First-principles data

Calculations on C₁₀H₈Cl₂N₂OSV [P1̄, No. 2] with HSE06 yield a calculated Eg^dir of 3.44 eV. With r2SCAN+U+rVV10, we obtain for TlCoIrCl₆ [C2, No. 5] an Ir 5d-band center vs. VBM (occupied states) of -2.23 eV, a chlorine 3p occupation number per atom of 5.4 and a Cl 3p-band center vs. VBM (occupied states) of -3.34 eV. With r2SCAN, we obtain for Ba₃Sr₂Cu [C2/m, No. 12] a d ln M/d ln V of 1.81 and a bulk modulus −V(∂P/∂V) of 10.9 GPa. With r2SCAN, we obtain for BaSm₂PdO₅ [P4/mbm, No. 127] a ratio of bulk to shear moduli (K/G) of 2.17, a speed of sound (longitudinal) of 5.35 km s⁻¹, a transverse acoustic velocity of 2.86 km s⁻¹, an average sound speed v_avg of 3.20 km s⁻¹, a Debye temperature of 390 K and a κph,min of 1.0 W/m·K. With r2SCAN, we obtain for WFeRu₂ [P4/mmm, No. 123] a Bader partial charge averaged over W sites of 0.78 e, a Bader partial charge averaged over Fe sites of 0.32 e and a Bader partial charge averaged over Ru sites of -0.55 e. With r2SCAN, we obtain for Y₃IrPt₂In₂Sn [Amm2, No. 38] an yttrium 4d occupation number per atom of 2.0, an occupied Y 4d band centre relative to EF of -2.59 eV, an iridium 5d occupation number per atom of 8.1, an occupied Ir 5d band centre relative to EF of -2.44 eV, a platinum 5d occupation number per atom of 9.0 and an occupied Pt 5d band centre relative to EF of -3.38 eV. With r2SCAN, we obtain for HfNiAuAl [P-3m1] a bulk modulus B of 160 GPa. Calculations on LaIrAuGe2 [P4/nmm] with r2SCAN yield a free-carrier plasma energy without interband screening of 4.71 eV, a lowest of the three principal unscreened plasma energies of 3.47 eV, an energy of the lowest-lying plasmon of 15.11 eV, a plasmonic figure of merit −ε′/ε″ at 633 nm of 0.19, a solar absorptance αs (opaque) of 43 % and a visible transmittance T_vis at a film thickness of 10 nm of 37 %. With r2SCAN, we obtain for Th₂CoNi [P2₁/m, No. 11] a size of the Ni NMR quadrupolar coupling CQ of 18.8 MHz and a max. NQR freq. (Ni) of 10.2 MHz. With r2SCAN, we obtain for VMoZn₄ [F4̄3m, No. 216] a nearest-neighbour spacing d(Zn–Zn) of 2.45 Å, a nearest-neighbour bond length d(Mo–Zn) of 2.87 Å and a nearest-neighbour bond length d(V–Zn) of 2.87 Å. Calculations on NaCoTiSe₃ [P2₁/m, No. 11] with r2SCAN shifted to the HSE06 gap yield a n(0) of 3.45, a high-frequency dielectric constant ε∞ of 11.9, an index of refraction at 589 nm of 3.19, a double refraction at long wavelengths of 1.013, a birefringence (λ = 589 nm) of 0.441 and a direct absorption edge (α = 1 μm⁻¹) of 0.97 eV. With r2SCAN, we obtain for alpha-GaO(OH) [Pnma] a Bader partial charge averaged over Ga sites of 2.02 e, a Bader partial charge averaged over O sites of -1.33 e and a Bader partial charge averaged over H sites of 0.64 e. Calculations on FeHfSbO₆ [P4₂nm, No. 102] with r2SCAN+U yield a mean Bader atomic volume of iron of 7.8 Å³, a mean Bader atomic volume of hafnium of 9.9 Å³, a mean Bader atomic volume of antimony of 8.9 Å³ and a mean Bader atomic volume of oxygen of 13.0 Å³. Calculations on Mg₂CrF₆ [P4₂/mnm, No. 136] with r2SCAN+U yield a Curie temperature TC of 1.3 K, a magnetic transition temperature from mean-field theory (MFT) of 1.9 K, a ΘCW of 1.9 K, a magnon band width of 0.42 meV, a spin-wave stiffness of 0.78 meV Å² and an exchange constant A of 0.01 pJ/m. Calculations on Cu₃Te₄ [C2/m, No. 12] with r2SCAN+rVV10 yield a resistivity × MFP, worst axis of 39.9 ×10⁻¹⁶ Ω m². With r2SCAN+rVV10, we obtain for Ce₄UO₈S₂ [R3̄m, No. 166] a mean Bader atomic volume of cerium of 16.2 Å³, a mean Bader atomic volume of uranium of 14.7 Å³, a mean Bader atomic volume of oxygen of 12.7 Å³ and a mean Bader atomic volume of sulfur of 29.8 Å³. Calculations on ZrInSb [P4/nmm] with r2SCAN+rVV10 yield an imaginary part of the dielectric constant due to interband transitions at 3 eV of 18 and an imaginary part of the dielectric constant due to interband transitions at 5 eV of 9.4. With r2SCAN+rVV10, we obtain for GaCrTe3 [P21/m] an intralayer electron effective mass of 1.2 m₀, an electron effective mass mn* (density of states) of 1.9 m₀, an effective conduction band density of states (300 K) of 6.6e+19 cm⁻³, a separation between the lowest conduction band and the next one of the same spin of 0.54 eV, an effective hole mass of 0.46 m₀ and an in-plane mh* of 0.32 m₀. With r2SCAN, we obtain for Mo2Ru3Ga [P4/mmm] a Bader partial charge averaged over Mo sites of 0.68 e, a Bader partial charge averaged over Ru sites of -0.61 e and a Bader partial charge averaged over Ga sites of 0.47 e. With r2SCAN, we obtain for MnAu6Sn [C2/m] a magnetic moment of 0.56 μB per atom. With r2SCAN, we obtain for Ti₃TaC₂As₂ [P3m1, No. 156] a bulk modulus B of 192 GPa. Calculations on Sc₁₂Fe₆Sb [Im3̄, No. 204] with r2SCAN yield a mean Bader atomic volume of scandium of 14.6 Å³, a mean Bader atomic volume of iron of 25.9 Å³ and a mean Bader atomic volume of antimony of 41.8 Å³. Calculations on Ti₅MnRu₄ [P4/mmm, No. 123] with r2SCAN + spin-orbit coupling yield a magnetocrystalline anisotropy energy per unit volume of -0.11 MJ/m³ and a magneto-crystalline anisotropy energy E_MCA of -0.098 meV per magnetic atom. Calculations on Ti₆CP₂ [C2/m, No. 12] with r2SCAN yield an imaginary part of the dielectric constant due to interband transitions at 3 eV of 14 and an imaginary part of the dielectric constant due to interband transitions at 5 eV of 9.1.